Relaxed structures from a DFT study of Ni on Ti's site in TiO2 (I41/amd)

They can include metastable forms and reference structures, such as a clean host or a free molecule. Learned potentials proposed many of the starting structures, and made any amorphous part.

A periodic cell (NiO108Ti53, charge +1, net moment 1 μB), relaxed in HSE06:
162
Lattice="-3.7775 7.5551 9.5809 -7.5551 3.7775 -9.5809 -13.2214 -1.8888 4.7904" pbc="T T T"
O -7.555 2.724 -6.506
O -11.292 2.84 -6.455
O -15.085 2.837 -6.419
Ti -13.215 2.84 -6.007
Ti -9.444 2.832 -6.036
Ti -5.664 2.821 -6.033
O -13.197 4.723 -5.576
O -9.404 4.72 -5.579
O -16.989 2.834 -4.027
O -13.218 2.835 -4.029
O -9.429 2.834 -4.041
O -5.7 2.829 -4.044
O -9.472 6.61 -4.009
O -20.774 2.723 -3.672
Ti -16.989 4.714 -3.592
Ti -13.209 4.72 -3.598
Ti -9.446 4.725 -3.594
O -15.106 4.717 -3.177
O -11.33 4.711 -3.169
O -7.562 4.724 -3.174
O -17.035 0.943 -1.663
O -13.234 0.945 -1.627
O -5.675 0.95 -1.631
O -1.903 0.94 -1.616
O -9.452 0.955 -1.623
O -17.001 4.719 -1.623
O -13.215 4.731 -1.615
O -9.451 4.73 -1.615
O -5.669 4.712 -1.625
O -20.777 4.813 -1.577
O -13.214 8.521 -1.604
O -9.449 8.526 -1.604
Ti -15.109 0.942 -1.225
Ti -11.338 0.946 -1.202
Ti -7.561 0.946 -1.199
Ti -3.795 0.958 -1.2
Ti -18.882 4.704 -1.183
Ti -15.106 4.717 -1.203
Ti -11.334 4.73 -1.181
Ti -7.559 4.719 -1.198
Ti -11.332 8.52 -1.142
O -18.925 2.823 -0.796
O -15.122 2.824 -0.787
O -11.338 2.846 -0.77
O -7.562 2.833 -0.78
O -3.788 2.834 -0.783
O -18.869 6.613 -0.779
O -15.109 6.602 -0.786
O -7.555 6.607 -0.784
O -11.33 6.653 -0.743
O -11.332 10.443 -0.634
O -15.102 0.941 0.767
O -7.55 0.948 0.774
O -3.787 0.947 0.762
O -11.34 0.95 0.78
O -18.881 4.71 0.773
O -15.109 4.711 0.773
O -11.336 4.733 0.79
O -7.553 4.72 0.776
O -15.104 8.492 0.769
O -11.332 8.531 0.826
Ti -15.087 10.378 1.148
Ti -18.9 2.815 1.19
Ti -15.126 2.819 1.191
Ti -11.322 2.831 1.202
Ti -7.549 2.833 1.198
Ti -3.778 2.828 1.196
Ti -22.678 6.624 1.206
Ti -18.891 6.609 1.191
Ti -15.119 6.599 1.189
Ti -11.323 6.614 1.233
Ti -7.549 6.606 1.195
Ni -11.33 10.332 1.231
O -17.001 2.819 1.61
O -13.223 2.831 1.636
O -9.447 2.839 1.623
O -5.663 2.837 1.615
O -20.784 6.596 1.613
O -17.001 6.609 1.607
O -13.227 6.607 1.622
O -9.438 6.604 1.623
O -13.176 10.407 1.555
O -11.316 -0.946 3.181
O -15.108 2.798 3.178
O -11.341 2.799 3.187
O -7.549 2.833 3.176
O -3.77 2.837 3.167
O -18.887 6.608 3.167
O -15.116 6.593 3.168
O -11.333 6.607 3.183
O -7.549 6.597 3.172
Ti -13.226 -0.947 3.511
Ti -9.432 -0.933 3.591
Ti -17.007 2.832 3.591
Ti -9.441 2.833 3.599
Ti -5.664 2.84 3.595
Ti -1.895 2.826 3.609
Ti -13.227 2.857 3.574
Ti -20.782 6.599 3.583
Ti -17.008 6.61 3.586
Ti -13.238 6.625 3.571
Ti -9.43 6.606 3.595
Ti -5.664 6.608 3.59
O -9.424 0.944 4.008
O -16.999 4.716 4.007
O -13.225 4.703 4.009
O -9.444 4.713 4.015
O -5.65 4.724 4.018
O -20.759 8.499 3.995
O -16.98 8.504 3.996
O -13.244 8.494 4
O -9.43 8.489 4.003
O -13.224 0.853 4.121
O -16.98 2.828 5.569
O -9.463 2.824 5.576
O -5.65 2.835 5.571
O -13.224 2.858 5.598
O -20.779 6.605 5.56
O -17.003 6.613 5.557
O -13.23 6.618 5.564
O -9.441 6.608 5.57
O -5.672 6.618 5.567
Ti -20.79 8.491 5.943
Ti -16.997 4.723 5.982
Ti -9.44 4.719 5.992
Ti -5.652 4.725 5.996
Ti -13.219 4.799 6.009
Ti -17.005 8.503 5.969
Ti -13.233 8.533 5.979
Ti -9.471 8.498 5.972
Ti -13.218 1.108 6.053
O -22.707 8.513 6.346
O -15.094 0.889 6.406
O -11.348 0.886 6.404
O -18.884 4.718 6.403
O -15.111 4.734 6.41
O -11.334 4.733 6.407
O -7.548 4.71 6.406
O -3.777 4.764 6.437
O -18.897 8.5 6.388
O -15.116 8.51 6.405
O -11.344 8.495 6.397
O -7.564 8.518 6.391
O -17 4.736 7.963
O -13.222 4.731 7.965
O -9.442 4.719 7.962
Ti -15.12 4.717 8.385
Ti -11.325 4.712 8.385
Ti -7.549 4.71 8.375
O -15.135 2.845 8.812
O -18.907 6.615 8.795
O -15.11 6.621 8.808
O -11.326 6.613 8.799
O -7.563 6.609 8.785
O -15.102 4.732 10.366
O -11.338 4.721 10.361
Ti -18.939 6.612 10.768
Ti -15.057 6.615 10.774
Ti -11.3 6.61 10.763
O -16.997 6.601 11.232
O -13.21 6.624 11.188
O -9.426 6.608 11.175

A periodic cell (NiO108Ti53), relaxed in HSE06:
162
Lattice="-3.7775 7.5551 9.5809 -7.5551 3.7775 -9.5809 -13.2214 -1.8888 4.7904" pbc="T T T"
O -15.142 2.829 -6.455
O -11.339 2.834 -6.419
O -7.558 2.837 -6.414
Ti -13.219 2.827 -6.018
Ti -9.439 2.83 -5.991
Ti -5.666 2.834 -5.997
O -13.225 4.71 -5.578
O -9.443 4.73 -5.564
O -17.031 2.832 -4.048
O -13.209 2.828 -4.023
O -9.452 2.834 -4.014
O -5.664 2.834 -4.018
O -9.445 6.617 -4.001
Ti -17 4.708 -3.608
Ti -13.215 4.707 -3.595
Ti -9.45 4.725 -3.584
O -15.109 4.708 -3.181
O -11.332 4.715 -3.165
O -7.557 4.724 -3.169
O -1.847 0.947 -1.666
O -13.22 0.937 -1.613
O -9.441 0.94 -1.606
O -5.646 0.948 -1.625
O -17.001 0.952 -1.629
O -20.779 4.727 -1.616
O -16.999 4.713 -1.628
O -13.219 4.703 -1.616
O -9.449 4.705 -1.607
O -5.663 4.722 -1.616
O -13.222 8.49 -1.619
O -9.444 8.49 -1.605
Ti -15.113 0.958 -1.209
Ti -7.557 0.958 -1.209
Ti -3.771 0.951 -1.227
Ti -18.889 4.719 -1.205
Ti -15.115 4.724 -1.206
Ti -11.337 4.717 -1.175
Ti -7.555 4.727 -1.198
Ti -11.344 8.503 -1.193
Ti -11.335 0.939 -1.148
O -18.891 2.832 -0.783
O -15.111 2.836 -0.784
O -7.544 2.836 -0.783
O -3.757 2.832 -0.786
O -18.882 6.605 -0.785
O -15.108 6.609 -0.786
O -11.335 6.592 -0.777
O -7.553 6.609 -0.778
O -11.326 10.387 -0.796
O -11.333 2.793 -0.736
O -11.332 0.907 0.844
O -3.769 0.946 0.763
O -15.114 0.951 0.764
O -7.548 0.95 0.767
O -18.886 4.72 0.774
O -15.112 4.724 0.773
O -11.332 4.71 0.791
O -7.549 4.722 0.78
O -15.11 8.503 0.767
O -11.341 8.499 0.77
Ti -18.886 2.831 1.196
Ti -15.109 2.833 1.194
Ti -11.329 2.799 1.239
Ti -7.544 2.832 1.197
Ti -3.76 2.828 1.193
Ti -22.664 6.637 1.236
Ti -18.882 6.607 1.194
Ti -15.106 6.61 1.192
Ti -11.33 6.598 1.199
Ti -7.548 6.611 1.197
Ti -15.112 10.396 1.182
Ti -11.333 10.394 1.181
O -16.999 2.837 1.615
O -13.226 2.838 1.624
O -9.433 2.835 1.623
O -5.654 2.829 1.615
O -20.768 6.607 1.623
O -16.996 6.611 1.614
O -13.221 6.61 1.616
O -9.442 6.615 1.613
O -13.22 10.398 1.612
O -11.331 -0.945 3.049
O -15.112 2.835 3.173
O -11.331 2.836 3.186
O -7.544 2.829 3.173
O -3.764 2.839 3.176
O -18.881 6.607 3.174
O -15.107 6.616 3.171
O -11.331 6.607 3.173
O -7.553 6.606 3.17
Ti -13.214 -0.94 3.537
Ti -9.447 -0.944 3.532
Ti -17 2.84 3.594
Ti -13.233 2.837 3.597
Ti -9.429 2.829 3.592
Ti -5.655 2.823 3.589
Ti -1.881 2.832 3.616
Ti -20.764 6.615 3.593
Ti -16.995 6.614 3.593
Ti -13.22 6.612 3.595
Ti -9.44 6.609 3.589
Ti -5.66 6.597 3.587
O -13.212 0.945 4.001
O -9.446 0.94 3.994
O -16.988 4.724 4.017
O -13.227 4.726 4.017
O -9.437 4.721 4.009
O -5.66 4.713 4.006
O -20.782 8.5 3.995
O -17.002 8.503 4.004
O -13.224 8.504 4.012
O -9.439 8.5 4.006
O -13.197 -0.946 5.533
O -16.983 2.834 5.57
O -13.241 2.833 5.57
O -9.438 2.826 5.564
O -5.661 2.822 5.564
O -20.764 6.615 5.566
O -17 6.616 5.567
O -13.214 6.615 5.57
O -9.446 6.61 5.566
O -5.667 6.602 5.556
Ti -13.223 0.935 5.975
Ti -16.984 4.725 5.996
Ti -13.228 4.724 5.996
Ti -9.442 4.717 5.982
Ti -5.663 4.712 5.981
Ti -20.777 8.508 5.973
Ti -16.988 8.502 5.994
Ti -13.225 8.501 5.998
Ti -9.43 8.499 5.98
O -15.103 0.934 6.411
O -11.336 0.947 6.402
O -18.879 4.718 6.405
O -11.335 4.711 6.403
O -7.553 4.718 6.399
O -3.782 4.716 6.412
O -15.108 4.755 6.437
O -22.668 8.494 6.4
O -18.886 8.521 6.399
O -15.107 8.477 6.436
O -11.33 8.509 6.408
O -7.542 8.501 6.388
O -16.993 4.726 7.975
O -13.22 4.729 7.974
O -9.44 4.722 7.957
Ti -15.108 4.727 8.438
Ti -11.335 4.712 8.376
Ti -7.558 4.724 8.377
O -15.104 2.867 8.843
O -18.889 6.611 8.784
O -11.322 6.612 8.784
O -7.537 6.617 8.786
O -15.107 6.611 8.92
O -11.327 4.715 10.346
O -15.109 4.756 10.424
Ti -18.852 6.609 10.73
Ti -11.357 6.611 10.733
Ni -15.108 6.61 10.775
O -16.96 6.612 11.125
O -13.254 6.611 11.127
O -9.448 6.613 11.18

A periodic cell (NiO108Ti53), relaxed in HSE06:
162
Lattice="-3.7775 7.5551 9.5809 -7.5551 3.7775 -9.5809 -13.2214 -1.8888 4.7904" pbc="T T T"
O -11.293 2.836 -6.454
O -7.556 2.832 -6.529
O -15.092 2.837 -6.413
Ti -13.217 2.84 -6.015
Ti -9.439 2.838 -6.041
Ti -5.672 2.833 -6.046
O -13.203 4.721 -5.573
O -9.437 4.723 -5.577
O -16.993 2.839 -4.02
O -13.215 2.835 -4.025
O -9.422 2.832 -4.045
O -5.7 2.833 -4.046
O -9.465 6.611 -4.008
Ti -16.99 4.721 -3.59
Ti -13.207 4.718 -3.595
Ti -9.447 4.713 -3.603
O -15.1 4.718 -3.173
O -11.328 4.712 -3.167
O -7.561 4.725 -3.176
O -17.033 0.94 -1.661
O -13.23 0.946 -1.626
O -9.449 0.949 -1.621
O -1.89 0.937 -1.61
O -5.671 0.952 -1.626
O -20.777 4.725 -1.602
O -16.99 4.718 -1.614
O -13.21 4.728 -1.611
O -9.448 4.728 -1.613
O -5.669 4.713 -1.626
O -13.218 8.504 -1.603
O -9.445 8.507 -1.604
Ti -15.11 0.939 -1.225
Ti -11.33 0.941 -1.198
Ti -7.557 0.945 -1.203
Ti -3.782 0.958 -1.206
Ti -18.875 4.718 -1.196
Ti -15.101 4.713 -1.198
Ti -11.327 4.722 -1.172
Ti -7.559 4.72 -1.202
Ti -11.333 8.505 -1.14
O -18.892 2.83 -0.793
O -15.116 2.822 -0.785
O -11.334 2.842 -0.771
O -7.56 2.833 -0.78
O -3.78 2.837 -0.782
O -18.883 6.61 -0.778
O -15.107 6.602 -0.782
O -7.551 6.606 -0.783
O -11.328 6.645 -0.735
O -11.332 10.389 -0.658
O -15.1 0.94 0.771
O -11.343 0.946 0.779
O -7.555 0.946 0.776
O -3.783 0.952 0.767
O -18.884 4.715 0.776
O -15.106 4.712 0.776
O -11.336 4.729 0.792
O -7.556 4.721 0.777
O -15.113 8.491 0.769
O -11.334 8.534 0.846
Ti -18.891 2.82 1.186
Ti -15.106 2.818 1.198
Ti -11.34 2.837 1.209
Ti -7.555 2.832 1.199
Ti -3.778 2.834 1.197
Ti -22.674 6.613 1.208
Ti -18.888 6.606 1.194
Ti -15.109 6.602 1.194
Ti -11.333 6.637 1.239
Ti -7.552 6.607 1.197
Ti -15.076 10.387 1.152
Ni -11.333 10.388 1.197
O -13.185 10.39 1.547
O -17 2.82 1.612
O -13.223 2.826 1.629
O -9.448 2.836 1.624
O -5.669 2.837 1.618
O -20.781 6.601 1.615
O -16.999 6.607 1.611
O -13.228 6.605 1.624
O -9.438 6.607 1.626
O -11.332 -0.949 3.187
O -15.109 2.814 3.177
O -11.34 2.817 3.186
O -7.554 2.833 3.177
O -3.781 2.836 3.176
O -18.886 6.611 3.17
O -15.113 6.602 3.175
O -11.335 6.602 3.188
O -7.55 6.607 3.177
Ti -13.226 -0.949 3.645
Ti -9.448 -0.931 3.585
Ti -17.006 2.836 3.588
Ti -13.228 2.829 3.618
Ti -9.446 2.838 3.595
Ti -5.669 2.84 3.597
Ti -1.902 2.838 3.6
Ti -20.781 6.601 3.588
Ti -17.004 6.613 3.589
Ti -13.235 6.615 3.6
Ti -9.434 6.615 3.596
Ti -5.664 6.614 3.596
O -9.435 0.947 4.01
O -16.999 4.72 4.007
O -13.226 4.704 4.016
O -9.444 4.72 4.015
O -5.658 4.724 4.02
O -20.767 8.502 3.997
O -16.983 8.506 3.998
O -13.217 8.498 3.997
O -9.452 8.5 3.998
O -13.224 0.905 4.057
O -13.223 -0.981 5.637
O -17.003 2.835 5.566
O -13.223 2.822 5.584
O -9.44 2.833 5.573
O -5.653 2.834 5.573
O -20.773 6.605 5.558
O -17.001 6.614 5.561
O -13.232 6.61 5.564
O -9.434 6.616 5.569
O -5.67 6.616 5.57
Ti -20.803 8.5 5.946
Ti -13.22 0.911 6.032
Ti -16.997 4.722 5.986
Ti -13.221 4.71 5.992
Ti -9.439 4.723 5.99
Ti -5.653 4.725 5.999
Ti -17.003 8.507 5.975
Ti -13.224 8.505 5.974
Ti -9.446 8.509 5.976
O -22.7 8.5 6.339
O -11.324 0.947 6.416
O -15.117 0.95 6.417
O -18.886 4.722 6.408
O -15.112 4.722 6.409
O -11.332 4.726 6.406
O -7.548 4.718 6.408
O -3.777 4.756 6.44
O -18.894 8.502 6.392
O -15.111 8.51 6.405
O -11.338 8.494 6.403
O -7.556 8.521 6.402
O -16.998 4.727 7.964
O -13.222 4.719 7.966
O -9.443 4.717 7.963
Ti -15.111 4.724 8.388
Ti -11.331 4.72 8.383
Ti -7.551 4.709 8.38
O -15.118 2.838 8.811
O -18.893 6.615 8.798
O -15.115 6.616 8.805
O -11.33 6.611 8.799
O -7.558 6.611 8.786
O -15.105 4.727 10.363
O -11.337 4.722 10.359
Ti -18.879 6.614 10.787
Ti -15.116 6.613 10.791
Ti -11.321 6.61 10.773
O -16.998 6.588 11.229
O -13.221 6.621 11.202
O -9.432 6.612 11.181

A periodic cell (NiO108Ti53, charge -1, net moment 1 μB), relaxed in HSE06:
162
Lattice="-3.7775 7.5551 9.5809 -7.5551 3.7775 -9.5809 -13.2214 -1.8888 4.7904" pbc="T T T"
O -7.556 2.834 -6.53
O -15.119 2.84 -6.401
O -11.344 2.838 -6.405
Ti -9.448 2.836 -6.061
Ti -5.664 2.833 -6.063
Ti -13.227 2.837 -5.998
O -13.228 4.726 -5.567
O -9.44 4.721 -5.584
O -16.978 2.845 -4.013
O -13.225 2.835 -4.011
O -9.42 2.834 -4.035
O -5.691 2.833 -4.033
O -9.46 6.608 -4.013
Ti -16.994 4.726 -3.592
Ti -13.212 4.717 -3.593
Ti -9.445 4.701 -3.61
O -15.105 4.733 -3.172
O -11.329 4.708 -3.182
O -7.556 4.727 -3.182
O -16.988 0.939 -1.61
O -13.209 0.936 -1.614
O -9.439 0.94 -1.624
O -1.888 0.94 -1.602
O -5.668 0.951 -1.625
O -20.778 4.729 -1.609
O -16.992 4.714 -1.613
O -13.214 4.711 -1.616
O -9.441 4.709 -1.625
O -5.668 4.716 -1.627
O -13.217 8.501 -1.6
O -9.448 8.501 -1.602
Ti -15.106 0.938 -1.206
Ti -11.327 0.939 -1.198
Ti -7.557 0.942 -1.206
Ti -3.782 0.951 -1.201
Ti -18.885 4.72 -1.201
Ti -15.105 4.717 -1.198
Ti -11.326 4.718 -1.19
Ti -7.558 4.72 -1.206
Ti -11.332 8.497 -1.124
O -18.889 2.829 -0.797
O -15.1 2.826 -0.78
O -11.324 2.821 -0.782
O -7.554 2.83 -0.782
O -3.775 2.84 -0.782
O -18.883 6.611 -0.779
O -15.102 6.604 -0.783
O -11.328 6.6 -0.786
O -7.558 6.603 -0.783
O -11.333 10.389 -0.656
O -15.096 0.941 0.785
O -11.342 0.938 0.781
O -7.561 0.944 0.776
O -3.802 0.957 0.772
O -18.89 4.716 0.771
O -15.122 4.716 0.776
O -11.331 4.704 0.769
O -7.55 4.717 0.773
O -11.333 8.442 0.801
O -15.134 8.489 0.772
Ti -18.89 2.813 1.18
Ti -15.106 2.824 1.197
Ti -11.336 2.838 1.196
Ti -7.555 2.829 1.196
Ti -3.779 2.835 1.197
Ti -22.682 6.606 1.208
Ti -18.896 6.602 1.195
Ti -15.114 6.606 1.195
Ti -11.333 6.632 1.21
Ti -7.55 6.605 1.197
Ti -15.087 10.389 1.182
Ni -11.333 10.389 1.197
O -17.002 2.821 1.609
O -13.223 2.837 1.615
O -9.444 2.831 1.619
O -5.671 2.841 1.621
O -20.784 6.6 1.62
O -17.007 6.604 1.615
O -13.233 6.59 1.617
O -9.432 6.59 1.622
O -13.279 10.39 1.59
O -11.34 -0.945 3.193
O -15.114 2.84 3.171
O -11.335 2.842 3.175
O -7.557 2.837 3.176
O -3.784 2.83 3.177
O -18.892 6.608 3.172
O -15.119 6.618 3.173
O -11.333 6.609 3.177
O -7.548 6.614 3.177
Ti -9.451 -0.937 3.596
Ti -17.006 2.838 3.585
Ti -13.225 2.839 3.601
Ti -9.448 2.841 3.594
Ti -5.671 2.84 3.599
Ti -1.895 2.837 3.595
Ti -20.783 6.608 3.595
Ti -17.007 6.615 3.591
Ti -13.228 6.618 3.589
Ti -9.441 6.618 3.589
Ti -5.665 6.613 3.6
Ti -13.224 -0.94 3.665
O -13.226 0.955 4.009
O -9.451 0.953 4.012
O -17.003 4.723 4.008
O -13.228 4.731 4.005
O -9.441 4.726 4.013
O -5.66 4.724 4.021
O -20.775 8.5 4.007
O -17.008 8.501 4.01
O -13.22 8.507 3.992
O -9.446 8.504 3.996
O -13.223 -0.886 5.595
O -17.007 2.838 5.564
O -9.437 2.842 5.57
O -5.654 2.836 5.576
O -13.22 2.854 5.562
O -20.756 6.598 5.563
O -16.996 6.61 5.566
O -13.225 6.621 5.558
O -9.433 6.618 5.565
O -5.671 6.612 5.576
Ti -13.222 0.921 6.003
Ti -16.995 4.722 5.989
Ti -13.219 4.719 5.982
Ti -9.435 4.73 5.989
Ti -5.646 4.724 6.005
Ti -20.798 8.5 5.974
Ti -17.004 8.503 5.988
Ti -13.221 8.511 5.971
Ti -9.439 8.517 5.976
O -15.123 0.969 6.413
O -11.322 0.969 6.412
O -18.883 4.717 6.412
O -15.11 4.727 6.409
O -11.33 4.736 6.406
O -7.55 4.724 6.413
O -3.778 4.746 6.427
O -22.608 8.5 6.383
O -18.87 8.498 6.416
O -15.104 8.509 6.403
O -11.33 8.497 6.401
O -7.553 8.516 6.407
O -16.995 4.721 7.966
O -13.22 4.717 7.963
O -9.444 4.717 7.964
Ti -15.108 4.724 8.39
Ti -11.334 4.723 8.383
Ti -7.553 4.719 8.386
O -15.116 2.835 8.809
O -18.875 6.608 8.809
O -15.105 6.605 8.809
O -11.328 6.609 8.802
O -7.562 6.612 8.794
O -15.108 4.72 10.365
O -11.347 4.719 10.36
Ti -18.867 6.612 10.795
Ti -15.122 6.611 10.794
Ti -11.33 6.608 10.783
O -17 6.587 11.219
O -13.232 6.614 11.207
O -9.465 6.609 11.203
